Q: What does MS1 give for F6FeRb (space group R-3) (at the lattice parameters of KFeF6) (remark: doubtful)?
A: The mean electron mass is 6.37 electron masses.

Task: estimate the r2SCAN+SOC result for Be2HgSeTe2 (space group C222) (remark: doubtful: it includes the strain energy of another functional's geometry).
Answer: energy of formation -0.2 eV per atom

Q: What does GGA-PBEsol give for Ba2F2O2Pt (space group I4/mmm)?
A: The volume is 17 Å³ per atom.

Q: What does PET-OMat-S (machine-learned potential) give for C3Ta2TiV (space group Cm) (remark: without LO-TO splitting)?
A: The top optical phonon is 700 cm⁻¹.

Q: What does HSE give for HLuO2 (space group P2_1/m) (at the lattice parameters of DyHO2)?
A: The computed band gap is 5.4 eV.

Q: What does vdW-DF3-opt2 give for ZrTiSe4 (space group P2/m) (-2% uniaxial strain along [010])?
A: The density of states within about 0.2 eV of the Fermi level is 0.226 states/eV per atom, the energy relative to the unstrained cell is 3.116 meV/atom and the uniaxial stress, positive in tension is -2.092 GPa.

Task: estimate the GAM result for Br6OsRb (space group R-3m) (under 1 GPa).
Answer: largest spin moment on one atom 1.941 μB

Task: estimate the r²SCAN result for Al2Ga3As5 (space group Imm2).
Answer: energy of formation -0.5 eV per atom